Relaxed structures from a DFT study of a vacancy of O at the 180° domain wall on (010) in polar orthorhombic (Pca21) HfO2

They can include metastable forms and reference structures, such as a clean host or a free molecule. Learned potentials proposed many of the starting structures, and made any amorphous part.

The defect with the wall at one place (Hf56O111), relaxed in r2SCAN+rVV10:
167
Lattice="5.1112 5.1266 0 -5.1112 5.1266 0 0.0002 0.0001 34.3494" pbc="T T T"
O -1.289 1.348 0.241
O -3.844 6.348 0.241
O 1.267 6.348 0.241
O -1.289 6.475 0.242
Hf 0.037 2.744 1.121
Hf -2.518 4.951 1.121
Hf 2.593 4.951 1.121
Hf 0.037 7.871 1.122
O -3.166 3.199 2.047
O 1.945 3.199 2.047
O -0.611 4.495 2.047
O -0.611 9.622 2.047
O -0.602 1.928 2.844
O -3.158 5.765 2.844
O 1.953 5.765 2.844
O -0.601 7.055 2.845
Hf 0.047 0.176 3.772
Hf 0.048 5.303 3.772
Hf -2.508 7.516 3.771
Hf 2.603 7.515 3.771
O -1.234 3.801 4.67
O -3.79 3.889 4.67
O 1.321 3.889 4.67
O -1.234 8.928 4.67
O -1.234 1.238 5.136
O 1.322 1.326 5.136
O -1.234 6.364 5.136
O 1.322 6.453 5.136
Hf 0.047 2.738 6.033
Hf -2.508 4.951 6.033
Hf 2.603 4.951 6.033
Hf 0.047 7.865 6.033
O -3.158 3.2 6.961
O 1.954 3.2 6.961
O -0.603 4.488 6.961
O -0.602 9.615 6.961
O -0.611 1.929 7.758
O -3.167 5.758 7.758
O 1.944 5.758 7.758
O -0.611 7.055 7.758
Hf 0.036 0.177 8.683
Hf 0.036 5.303 8.683
Hf -2.519 7.509 8.683
Hf 2.592 7.509 8.683
O 1.266 3.779 9.564
O -1.289 3.906 9.564
O 3.822 3.906 9.564
O 1.266 8.905 9.564
O 1.298 1.342 10.049
O -1.259 6.342 10.049
O 3.853 6.342 10.048
O 1.297 6.469 10.049
Hf -0.029 2.738 10.929
Hf -2.584 4.945 10.928
Hf 2.527 4.945 10.928
Hf -0.029 7.865 10.928
O -1.935 3.194 11.856
O 3.176 3.194 11.856
O 0.621 4.488 11.856
O 0.622 9.614 11.857
O 0.609 1.921 12.65
O -1.946 5.76 12.651
O 3.165 5.76 12.65
O 0.608 7.048 12.651
Hf -0.043 0.169 13.578
Hf -0.043 5.296 13.578
Hf -2.598 7.511 13.578
Hf 2.512 7.511 13.578
O 1.238 3.792 14.482
O -1.318 3.887 14.484
O 3.794 3.887 14.482
O 1.238 8.917 14.484
O -1.317 1.327 14.939
O -3.872 6.352 14.939
O 1.239 6.352 14.94
O -1.317 6.452 14.941
Hf -0.039 2.73 15.842
Hf -2.596 4.948 15.844
Hf 2.517 4.949 15.842
Hf -0.039 7.854 15.847
O -1.916 3.214 16.798
O 3.188 3.21 16.789
O 0.638 4.464 16.793
O 0.633 9.592 16.791
O 0.635 1.901 17.545
O 3.191 5.778 17.546
O -1.93 5.771 17.553
O 0.632 7.028 17.55
Hf -0.043 0.171 18.491
Hf -0.047 5.281 18.496
Hf -2.602 7.517 18.491
Hf 2.516 7.514 18.499
O 1.229 3.777 19.413
O -1.315 3.889 19.422
O 3.792 3.894 19.389
O 1.238 8.917 19.402
O -1.321 6.461 19.849
O 1.225 1.235 19.868
O 1.228 6.338 19.854
O 3.786 6.45 19.856
Hf 2.511 4.94 20.747
Hf -0.04 7.857 20.75
Hf -0.041 2.699 20.803
Hf -2.602 4.968 20.77
O -1.931 3.216 21.699
O 3.196 3.207 21.686
O 0.654 4.398 21.746
O 0.621 9.626 21.695
O 0.646 7.025 22.441
O -1.899 5.782 22.461
O 3.173 5.763 22.457
Hf -0.054 0.19 23.377
Hf -0.028 5.307 23.414
Hf -2.586 7.523 23.391
Hf 2.541 7.518 23.405
O 1.244 3.788 24.308
O -1.313 3.913 24.314
O 3.8 3.908 24.305
O 1.248 8.918 24.296
O -3.878 6.361 24.674
O -1.317 1.333 24.771
O 1.245 6.358 24.759
O -1.315 6.469 24.766
Hf -0.04 2.743 25.65
Hf -2.601 4.966 25.654
Hf 2.522 4.953 25.668
Hf -0.029 7.872 25.655
O -1.919 3.231 26.607
O 3.205 3.226 26.614
O -4.474 4.487 26.599
O 0.64 4.473 26.609
O 0.656 1.904 27.34
O -1.918 5.785 27.364
O 3.195 5.789 27.368
O 0.639 7.044 27.364
Hf -0.035 0.179 28.309
Hf -0.036 5.306 28.308
Hf -2.588 7.522 28.309
Hf 2.519 7.526 28.309
O 1.242 3.798 29.212
O -1.313 3.902 29.216
O 3.8 3.902 29.217
O 1.242 8.929 29.213
O -1.313 1.337 29.671
O -3.872 6.367 29.668
O 1.242 6.367 29.672
O -1.314 6.462 29.673
Hf -0.039 2.744 30.576
Hf -2.596 4.958 30.575
Hf 2.516 4.958 30.574
Hf -0.039 7.87 30.575
O -1.944 3.207 31.504
O 3.168 3.207 31.504
O 0.614 4.494 31.504
O 0.614 9.62 31.504
O 0.623 1.933 32.298
O -1.933 5.766 32.298
O 3.179 5.766 32.297
O 0.622 7.061 32.299
Hf -0.027 0.183 33.225
Hf -0.027 5.309 33.225
Hf -2.583 7.516 33.225
Hf 2.528 7.515 33.224
O -1.257 3.785 34.106
O -3.813 3.912 34.106
O 1.298 3.912 34.106
O -1.257 8.912 34.106

The defect with the wall at one place (Hf56O111), relaxed in r2SCAN+rVV10:
167
Lattice="5.1112 5.1266 0 -5.1112 5.1266 0 0.0002 0.0001 34.3494" pbc="T T T"
O -1.237 1.343 0.244
O -3.792 6.343 0.244
O 1.319 6.343 0.244
O -1.237 6.47 0.244
Hf 0.089 2.739 1.125
Hf -2.467 4.945 1.124
Hf 2.644 4.946 1.124
Hf 0.089 7.866 1.124
O -3.116 3.195 2.052
O 1.994 3.195 2.052
O -0.561 4.489 2.052
O -0.562 9.615 2.053
O -0.55 1.921 2.846
O -3.106 5.761 2.845
O 2.005 5.761 2.846
O -0.549 7.048 2.846
Hf 0.103 0.169 3.775
Hf 0.103 5.297 3.774
Hf -2.452 7.511 3.773
Hf 2.658 7.511 3.774
O -1.177 3.792 4.678
O -3.734 3.888 4.678
O 1.378 3.888 4.68
O -1.178 8.918 4.68
O -1.179 1.226 5.135
O -1.179 6.352 5.135
O -3.734 6.455 5.135
O 1.377 6.452 5.137
Hf 0.099 2.731 6.038
Hf -2.457 4.95 6.04
Hf 2.657 4.948 6.041
Hf 0.099 7.855 6.043
O -3.128 3.211 6.985
O 1.976 3.215 6.995
O -0.578 4.465 6.989
O -0.572 9.593 6.987
O -0.575 1.902 7.742
O -3.131 5.778 7.742
O 1.991 5.772 7.749
O -0.573 7.028 7.747
Hf 0.103 0.171 8.688
Hf 0.107 5.282 8.693
Hf -2.456 7.515 8.697
Hf 2.662 7.518 8.688
O -1.169 3.778 9.61
O -3.732 3.894 9.585
O 1.375 3.89 9.618
O -1.178 8.918 9.597
O 1.381 6.461 10.045
O -1.165 1.237 10.065
O -1.168 6.339 10.051
O -3.727 6.45 10.053
Hf -2.452 4.939 10.945
Hf 0.1 7.858 10.946
Hf 0.101 2.699 10.999
Hf 2.662 4.969 10.966
O -3.136 3.207 11.882
O 1.994 3.216 11.894
O -0.594 4.397 11.941
O -0.558 9.628 11.89
O -0.585 7.026 12.638
O -3.109 5.762 12.656
O 1.959 5.783 12.657
Hf 0.115 0.191 13.574
Hf 0.087 5.308 13.61
Hf -2.481 7.518 13.601
Hf 2.643 7.524 13.589
O -1.185 3.788 14.503
O -3.74 3.908 14.499
O 1.373 3.913 14.509
O -1.187 8.919 14.492
O -1.174 1.236 14.869
O -1.185 6.359 14.956
O -3.735 6.459 14.969
O 1.374 6.468 14.962
Hf 0.1 2.744 15.846
Hf 2.661 4.966 15.85
Hf -2.462 4.954 15.864
Hf 0.089 7.873 15.851
O -3.143 3.226 16.808
O 1.979 3.231 16.802
O -0.579 4.475 16.804
O -0.577 9.615 16.794
O -0.596 1.905 17.535
O -3.134 5.789 17.565
O 1.978 5.785 17.56
O -0.579 7.045 17.56
Hf 0.095 0.18 18.505
Hf 0.096 5.307 18.503
Hf -2.459 7.526 18.505
Hf 2.648 7.522 18.505
O -1.182 3.799 19.407
O -3.74 3.902 19.411
O 1.373 3.902 19.411
O -1.182 8.93 19.408
O -1.179 1.242 19.863
O -1.181 6.368 19.868
O -3.739 6.464 19.866
O 1.374 6.463 19.869
Hf 0.099 2.745 20.771
Hf -2.456 4.958 20.769
Hf 2.656 4.959 20.77
Hf 0.099 7.871 20.771
O -3.107 3.207 21.699
O 2.004 3.208 21.699
O -0.554 4.495 21.699
O -0.553 9.621 21.699
O -0.563 1.934 22.493
O -3.119 5.767 22.492
O 1.992 5.766 22.493
O -0.562 7.061 22.494
Hf 0.087 0.183 23.42
Hf 0.087 5.31 23.42
Hf -2.468 7.516 23.42
Hf 2.643 7.516 23.42
O 1.317 3.786 24.301
O -1.238 3.912 24.301
O 3.873 3.912 24.301
O 1.317 8.913 24.301
O -1.207 1.222 24.785
O -1.207 6.348 24.785
O -3.762 6.476 24.785
O 1.349 6.476 24.786
Hf 0.023 2.745 25.666
Hf -2.533 4.951 25.666
Hf 2.578 4.951 25.666
Hf 0.023 7.872 25.666
O -1.884 3.2 26.592
O -4.44 4.496 26.592
O 0.672 4.496 26.592
O -1.885 8.326 26.592
O 0.662 1.928 27.388
O -1.893 5.766 27.388
O 3.218 5.766 27.388
O 0.662 7.055 27.389
Hf 0.012 0.177 28.316
Hf 0.012 5.304 28.316
Hf -2.543 7.516 28.316
Hf 2.568 7.516 28.316
O 1.294 3.802 29.214
O -1.261 3.891 29.214
O 3.85 3.89 29.214
O 1.294 8.928 29.214
O -1.262 1.327 29.68
O -3.817 6.365 29.68
O 1.294 6.365 29.68
O -1.262 6.454 29.68
Hf 0.013 2.739 30.578
Hf -2.543 4.952 30.578
Hf 2.568 4.952 30.578
Hf 0.013 7.865 30.578
O -1.893 3.201 31.506
O -4.448 4.489 31.506
O 0.663 4.489 31.506
O -1.893 8.327 31.506
O 0.672 1.929 32.302
O -1.883 5.759 32.302
O 3.228 5.759 32.302
O 0.672 7.056 32.302
Hf 0.024 0.178 33.228
Hf 0.024 5.304 33.228
Hf -2.532 7.51 33.228
Hf 2.58 7.51 33.228
O -1.206 3.779 34.108
O -3.762 3.907 34.109
O 1.35 3.907 34.109
O -1.206 8.906 34.109

The defect with the wall at one place (Hf56O111), relaxed in r2SCAN+rVV10:
167
Lattice="5.1112 5.1266 0 -5.1112 5.1266 0 0.0002 0.0001 34.3494" pbc="T T T"
O -1.289 1.346 0.244
O -3.844 6.345 0.244
O 1.267 6.345 0.244
O -1.289 6.473 0.244
Hf 0.037 2.742 1.125
Hf -2.519 4.948 1.124
Hf 2.592 4.948 1.124
Hf 0.037 7.868 1.125
O -3.167 3.196 2.05
O -0.612 4.493 2.05
O 1.944 3.196 2.05
O -0.612 9.619 2.05
O -0.602 1.925 2.847
O -3.158 5.763 2.847
O 1.953 5.763 2.847
O -0.602 7.052 2.847
Hf 0.047 0.174 3.775
Hf 0.047 5.3 3.775
Hf -2.508 7.513 3.774
Hf 2.603 7.513 3.774
O -1.234 3.799 4.673
O -3.79 3.887 4.672
O 1.321 3.887 4.673
O -1.234 8.925 4.672
O -1.235 6.362 5.138
O 3.877 6.362 5.138
O -3.79 6.45 5.138
O 1.321 6.45 5.138
Hf 0.047 2.736 6.036
Hf -2.509 4.949 6.036
Hf 2.603 4.948 6.036
Hf 0.047 7.862 6.036
O -3.159 3.197 6.964
O 1.954 3.197 6.964
O -0.603 4.486 6.964
O -0.603 9.613 6.963
O -0.612 1.926 7.76
O -3.167 5.756 7.761
O 1.942 5.756 7.76
O -0.612 7.053 7.761
Hf 0.036 0.174 8.687
Hf 0.035 5.301 8.687
Hf -2.519 7.507 8.687
Hf 2.591 7.507 8.686
O 1.265 3.777 9.566
O -1.29 3.903 9.568
O 3.822 3.904 9.567
O 1.266 8.902 9.568
O 1.297 1.34 10.05
O -1.259 6.339 10.053
O 3.853 6.341 10.05
O 1.297 6.466 10.052
Hf -0.028 2.737 10.93
Hf -2.586 4.942 10.932
Hf 2.527 4.944 10.931
Hf -0.028 7.861 10.935
O -1.931 3.194 11.865
O 3.173 3.19 11.855
O 0.624 4.485 11.86
O 0.618 9.613 11.858
O 0.613 1.917 12.649
O -1.954 5.755 12.658
O 3.168 5.762 12.65
O 0.609 7.044 12.656
Hf -0.043 0.174 13.578
Hf -0.048 5.284 13.584
Hf -2.602 7.514 13.578
Hf 2.516 7.512 13.586
O 1.232 3.782 14.493
O -1.313 3.884 14.503
O 3.795 3.888 14.469
O 1.241 8.923 14.482
O 1.233 6.341 14.942
O 3.792 6.448 14.943
O -1.317 6.457 14.937
O 1.229 1.24 14.956
Hf 2.514 4.938 15.83
Hf -0.037 7.858 15.832
Hf -0.038 2.699 15.889
Hf -2.6 4.968 15.853
O -1.931 3.216 16.782
O 3.197 3.205 16.768
O 0.653 4.4 16.826
O 0.619 9.628 16.776
O -1.901 5.781 17.545
O 3.17 5.762 17.54
O 0.643 7.027 17.527
Hf -0.056 0.19 18.461
Hf -0.029 5.307 18.496
Hf -2.585 7.523 18.474
Hf 2.54 7.517 18.489
O 1.244 3.787 19.389
O -1.314 3.913 19.397
O 3.799 3.908 19.387
O 1.247 8.919 19.379
O -3.878 6.361 19.756
O 1.244 6.358 19.842
O -1.315 6.468 19.849
O -1.317 1.333 19.854
Hf -0.041 2.743 20.733
Hf -2.602 4.966 20.737
Hf -0.03 7.872 20.738
Hf 2.521 4.953 20.751
O -1.917 3.232 21.691
O 3.206 3.227 21.698
O -4.473 4.486 21.682
O 0.641 4.473 21.693
O 0.656 1.903 22.42
O -1.918 5.786 22.445
O 3.194 5.79 22.45
O 0.639 7.043 22.445
Hf -0.038 0.178 23.391
Hf -0.039 5.305 23.39
Hf -2.591 7.522 23.392
Hf 2.517 7.527 23.392
O 1.238 3.795 24.3
O -1.316 3.905 24.304
O 3.796 3.905 24.304
O 1.238 8.926 24.3
O -3.874 6.362 24.747
O -1.315 1.343 24.75
O 1.239 6.361 24.752
O -1.317 6.468 24.753
Hf -0.038 2.742 25.662
Hf -2.595 4.961 25.661
Hf 2.517 4.961 25.66
Hf -0.038 7.868 25.662
O -1.92 3.224 26.609
O 3.192 3.224 26.609
O 0.638 4.478 26.609
O 0.638 9.604 26.609
O 0.639 1.912 27.364
O -1.917 5.787 27.364
O 3.195 5.787 27.363
O 0.638 7.04 27.365
Hf -0.037 0.177 28.313
Hf -0.037 5.303 28.313
Hf -2.592 7.522 28.313
Hf 2.519 7.522 28.312
O 1.241 3.798 29.217
O -1.314 3.899 29.217
O 3.797 3.899 29.217
O 1.241 8.925 29.217
O -1.316 1.333 29.674
O -3.871 6.364 29.674
O 1.24 6.364 29.674
O -1.315 6.46 29.675
Hf -0.041 2.741 30.579
Hf -2.596 4.955 30.578
Hf 2.515 4.955 30.578
Hf -0.04 7.867 30.579
O -1.944 3.204 31.507
O 3.167 3.204 31.507
O 0.612 4.491 31.507
O 0.612 9.617 31.507
O 0.622 1.93 32.301
O -1.933 5.763 32.301
O 3.178 5.763 32.301
O 0.622 7.057 32.301
Hf -0.028 0.18 33.228
Hf -0.028 5.306 33.228
Hf -2.583 7.513 33.228
Hf 2.528 7.513 33.228
O -1.258 3.782 34.108
O -3.814 3.909 34.109
O 1.298 3.909 34.109
O -1.258 8.909 34.108

The defect with the wall at one place (Hf56O111), relaxed in r2SCAN+rVV10:
167
Lattice="5.1112 5.1266 0 -5.1112 5.1266 0 0.0002 0.0001 34.3494" pbc="T T T"
O -1.29 1.346 0.244
O -3.845 6.346 0.244
O 1.266 6.346 0.244
O -1.29 6.473 0.244
Hf 0.036 2.742 1.125
Hf -2.52 4.949 1.125
Hf 2.592 4.949 1.125
Hf 0.036 7.869 1.125
O -3.17 3.198 2.053
O 1.941 3.198 2.053
O -0.615 4.492 2.053
O -0.615 9.618 2.053
O -0.604 1.925 2.846
O -3.16 5.764 2.846
O 1.951 5.764 2.846
O -0.604 7.051 2.846
Hf 0.048 0.174 3.775
Hf 0.048 5.3 3.775
Hf -2.507 7.514 3.775
Hf 2.604 7.514 3.775
O -1.233 3.796 4.679
O -3.788 3.891 4.679
O 1.323 3.891 4.679
O -1.233 8.923 4.679
O 1.322 1.33 5.137
O -1.234 6.357 5.137
O 3.877 6.357 5.137
O 1.322 6.457 5.137
Hf 0.045 2.734 6.041
Hf -2.511 4.952 6.041
Hf 2.6 4.952 6.041
Hf 0.044 7.861 6.041
O -3.184 3.215 6.987
O 1.928 3.215 6.988
O -0.629 4.47 6.988
O -0.629 9.597 6.988
O -0.628 1.907 7.747
O -3.184 5.777 7.747
O 1.926 5.777 7.746
O -0.628 7.034 7.746
Hf 0.044 0.168 8.693
Hf 0.044 5.296 8.693
Hf -2.511 7.514 8.693
Hf 2.599 7.514 8.692
O -1.235 3.792 9.597
O -3.789 3.891 9.598
O 1.321 3.891 9.597
O -1.234 8.917 9.598
O -1.234 6.355 10.055
O 3.877 6.357 10.053
O -3.789 6.451 10.057
O 1.322 6.452 10.055
Hf 0.046 2.734 10.956
Hf -2.509 4.947 10.96
Hf 2.603 4.949 10.959
Hf 0.048 7.858 10.961
O -3.159 3.196 11.889
O 1.949 3.197 11.887
O -0.609 4.481 11.888
O -0.601 9.612 11.884
O -0.617 1.923 12.677
O -3.171 5.757 12.689
O 1.943 5.755 12.683
O -0.617 7.047 12.679
Hf 0.035 0.176 13.603
Hf 0.034 5.29 13.61
Hf -2.523 7.509 13.608
Hf 2.596 7.509 13.612
O 1.26 3.772 14.494
O -1.283 3.897 14.504
O 3.821 3.904 14.472
O 1.267 8.904 14.485
O 1.29 1.349 14.989
O -1.258 6.34 14.968
O 3.851 6.333 14.972
O 1.293 6.459 14.972
Hf 2.522 4.933 15.835
Hf -0.027 7.864 15.839
Hf -0.03 2.706 15.891
Hf -2.588 4.957 15.857
O -1.935 8.309 16.749
O -1.951 3.191 16.762
O 0.632 4.424 16.806
O -4.508 4.522 16.759
O 3.14 5.74 17.567
O -1.929 5.761 17.569
O 0.614 7.046 17.552
Hf -0.057 0.193 18.462
Hf -0.028 5.309 18.5
Hf -2.58 7.521 18.48
Hf 2.542 7.513 18.491
O 1.247 3.792 19.383
O -1.311 3.907 19.394
O 3.804 3.901 19.384
O 1.251 8.924 19.376
O 1.236 1.239 19.757
O 1.249 6.361 19.848
O -1.312 1.328 19.86
O -1.31 6.464 19.855
Hf -0.037 2.743 20.731
Hf -2.599 4.964 20.736
Hf 2.526 4.952 20.75
Hf -0.024 7.872 20.737
O -1.916 3.23 21.689
O 3.207 3.225 21.695
O -4.472 4.487 21.681
O 0.643 4.473 21.69
O 0.656 1.903 22.42
O -1.92 5.784 22.447
O 0.638 7.044 22.447
O 3.194 5.788 22.451
Hf -0.037 0.178 23.391
Hf -0.038 5.305 23.389
Hf -2.589 7.522 23.391
Hf 2.518 7.526 23.391
O 1.24 3.795 24.299
O -1.315 3.905 24.303
O 3.798 3.905 24.303
O 1.24 8.926 24.3
O -3.873 6.362 24.747
O -1.313 1.343 24.75
O 1.241 6.361 24.752
O -1.315 6.467 24.753
Hf -0.037 2.742 25.662
Hf -2.593 4.961 25.66
Hf 2.518 4.96 25.659
Hf -0.037 7.867 25.661
O -1.918 3.224 26.608
O 3.193 3.223 26.609
O 0.639 4.477 26.608
O 0.639 9.604 26.608
O 0.64 1.912 27.364
O -1.916 5.786 27.364
O 3.196 5.787 27.363
O 0.638 7.04 27.365
Hf -0.036 0.176 28.312
Hf -0.036 5.303 28.312
Hf -2.591 7.522 28.312
Hf 2.519 7.522 28.312
O 1.242 3.798 29.217
O -1.314 3.899 29.217
O 3.797 3.899 29.217
O 1.242 8.925 29.217
O -1.315 1.333 29.674
O -3.871 6.364 29.674
O 1.241 6.364 29.674
O -1.315 6.46 29.674
Hf -0.04 2.741 30.579
Hf -2.596 4.955 30.578
Hf 2.515 4.955 30.578
Hf -0.04 7.867 30.579
O -1.944 3.204 31.507
O 3.168 3.204 31.507
O 0.612 4.491 31.508
O 0.612 9.617 31.508
O 0.622 1.93 32.301
O -1.933 5.764 32.301
O 3.178 5.764 32.301
O 0.622 7.057 32.301
Hf -0.028 0.18 33.228
Hf -0.028 5.307 33.228
Hf -2.584 7.513 33.228
Hf 2.527 7.513 33.228
O -1.258 3.783 34.109
O -3.814 3.909 34.11
O 1.297 3.909 34.11
O -1.258 8.909 34.109

The defect with the wall at one place (Hf56O111), relaxed in r2SCAN+rVV10:
167
Lattice="5.1112 5.1266 0 -5.1112 5.1266 0 0.0002 0.0001 34.3494" pbc="T T T"
O -1.239 1.346 0.24
O -3.794 6.345 0.24
O 1.317 6.345 0.24
O -1.238 6.473 0.24
Hf 0.088 2.742 1.121
Hf -2.468 4.948 1.12
Hf 2.643 4.948 1.12
Hf 0.088 7.869 1.121
O -3.118 3.198 2.048
O 1.994 3.198 2.048
O -0.563 4.491 2.048
O -0.563 9.618 2.048
O -0.55 1.924 2.842
O -3.107 5.764 2.842
O 2.004 5.764 2.842
O -0.55 7.051 2.842
Hf 0.102 0.173 3.77
Hf 0.102 5.299 3.77
Hf -2.454 7.514 3.77
Hf 2.657 7.514 3.77
O -1.179 3.795 4.674
O -3.735 3.89 4.674
O 1.377 3.89 4.674
O -1.179 8.922 4.674
O -1.18 1.229 5.131
O -1.18 6.356 5.131
O -3.735 6.456 5.132
O 1.376 6.456 5.132
Hf 0.098 2.733 6.036
Hf -2.457 4.951 6.035
Hf 2.654 4.951 6.035
Hf 0.098 7.859 6.036
O -3.131 3.215 6.984
O 1.979 3.215 6.984
O -0.576 4.468 6.984
O -0.577 9.594 6.984
O -0.574 1.904 7.74
O -3.13 5.777 7.74
O 1.982 5.777 7.74
O -0.573 7.031 7.74
Hf 0.102 0.166 8.687
Hf 0.102 5.294 8.687
Hf -2.453 7.514 8.686
Hf 2.657 7.513 8.687
O -1.175 3.787 9.596
O -3.732 3.893 9.597
O 1.381 3.893 9.598
O -1.176 8.912 9.598
O -1.175 1.223 10.046
O -1.176 6.349 10.046
O -3.731 6.457 10.046
O 1.38 6.455 10.048
Hf 0.102 2.73 10.954
Hf -2.454 4.95 10.955
Hf 2.659 4.949 10.957
Hf 0.102 7.853 10.959
O -3.125 3.21 11.9
O 1.979 3.214 11.909
O -0.574 4.465 11.903
O -0.57 9.592 11.902
O -0.576 1.901 12.656
O -3.132 5.778 12.658
O 1.99 5.772 12.664
O -0.573 7.027 12.663
Hf 0.101 0.171 13.603
Hf 0.106 5.281 13.609
Hf -2.457 7.513 13.612
Hf 2.661 7.515 13.604
O -1.171 3.782 14.517
O -3.733 3.89 14.495
O 1.375 3.886 14.528
O -1.179 8.92 14.508
O -1.167 1.241 14.979
O -1.168 6.345 14.97
O -3.727 6.444 14.97
O 1.381 6.453 14.965
Hf 0.103 2.701 15.91
Hf -2.449 4.936 15.856
Hf 2.667 4.964 15.879
Hf 0.104 7.86 15.856
O -3.1 3.186 16.771
O 2.02 3.199 16.788
O -0.56 4.42 16.83
O -0.527 9.64 16.782
O -3.095 5.741 17.587
O 1.984 5.762 17.594
O -0.565 7.049 17.572
Hf 0.101 0.207 18.481
Hf 0.081 5.316 18.519
Hf -2.488 7.512 18.51
Hf 2.633 7.523 18.502
O 1.318 3.797 19.392
O -1.239 3.911 19.384
O 3.873 3.918 19.373
O 1.316 8.921 19.381
O -1.202 1.241 19.791
O 1.347 1.351 19.879
O -1.211 6.352 19.873
O 1.347 6.482 19.879
Hf 0.024 2.752 20.741
Hf -2.536 4.95 20.748
Hf 2.586 4.959 20.729
Hf 0.018 7.883 20.743
O -1.879 3.202 21.671
O -4.437 4.499 21.673
O 0.679 4.498 21.672
O -1.885 8.337 21.67
O 3.235 5.784 22.442
O 0.663 1.934 22.465
O -1.897 5.77 22.468
O 0.658 7.061 22.466
Hf 0.011 0.185 23.393
Hf 0.008 5.308 23.389
Hf -2.547 7.524 23.391
Hf 2.563 7.522 23.392
O 1.29 3.804 24.297
O -1.266 3.898 24.296
O 3.845 3.902 24.294
O 1.291 8.931 24.296
O -1.267 1.338 24.75
O -3.821 6.366 24.755
O 1.292 6.363 24.751
O -1.265 6.466 24.754
Hf 0.012 2.742 25.657
Hf -2.542 4.961 25.657
Hf 2.568 4.959 25.658
Hf 0.013 7.869 25.656
O -1.87 3.223 26.604
O -4.426 4.478 26.604
O 0.685 4.478 26.605
O -1.869 8.349 26.604
O 0.685 1.915 27.363
O -1.87 5.785 27.363
O 3.242 5.786 27.362
O 0.686 7.04 27.361
Hf 0.013 0.177 28.309
Hf 0.013 5.304 28.309
Hf -2.543 7.522 28.309
Hf 2.569 7.522 28.309
O 1.291 3.799 29.213
O -1.264 3.899 29.213
O 3.847 3.899 29.213
O 1.291 8.926 29.213
O -1.266 1.333 29.671
O -3.821 6.365 29.671
O 1.29 6.365 29.671
O -1.265 6.46 29.671
Hf 0.01 2.741 30.575
Hf -2.546 4.955 30.574
Hf 2.565 4.956 30.574
Hf 0.01 7.868 30.575
O -1.894 3.204 31.503
O -4.449 4.491 31.503
O 0.663 4.491 31.503
O -1.894 8.331 31.503
O 0.672 1.931 32.297
O -1.882 5.763 32.297
O 3.229 5.763 32.297
O 0.672 7.057 32.297
Hf 0.023 0.18 33.224
Hf 0.023 5.307 33.224
Hf -2.533 7.513 33.224
Hf 2.578 7.513 33.224
O -1.207 3.783 34.105
O -3.763 3.909 34.105
O 1.348 3.909 34.105
O -1.207 8.909 34.105
